AlPtLaSi2 [#107] by DFT (r2SCAN) => volume per atom 19 Å3/atom
CoSrSi [#129] by r2SCAN+rVV10 => real part of the dielectric function at 633 nm -1.8, imaginary part of the dielectric function at 633 nm 9.5